Simulation summary

the learned potential PET-OMATPES, at its own relaxed structure and not DFT's run on MnMoN (space group No. 109) finished: MLIP-relaxed volume = 11.74 A^3/atom, formation energy of the structure optimised solely with a machine-learnt potential = -0.351 eV atom⁻¹, MLIP E_hull (MLIP-relaxed structure) = 80 meV/atom
a learned potential, which relaxed it where DFT didn't run on Li8Bi2O7 (space group No. 3) finished: MLIP-relaxed volume = 12.24 A^3/atom, formation energy of the structure optimised solely with a machine-learnt potential = -1.767 eV atom⁻¹, MLIP E_hull (MLIP-relaxed structure) = 105 meV/atom
the learned potential PET-OMATPES, at its own relaxed structure and not DFT's run on TaCoIr (space group No. 194) finished: MLIP-relaxed volume = 13.84 A^3/atom, formation energy of the structure optimised solely with a machine-learnt potential = -0.463 eV atom⁻¹, MLIP E_hull (MLIP-relaxed structure) = -22 meV/atom
a learned potential, which relaxed it where DFT didn't run on MnCrSe2Br (space group No. 62) finished: MLIP-relaxed volume = 22.52 A^3/atom, formation energy of the structure optimised solely with a machine-learnt potential = -0.801 eV atom⁻¹, MLIP E_hull (MLIP-relaxed structure) = 150 meV/atom